DFT results

formula	space group	method	weight gain in the first step of magnesium uptake [%]
Pu2C3-type diyttrium tricarbide	-	r²SCAN	39.0
ScNbBC	Cmcm	r²SCAN	56.7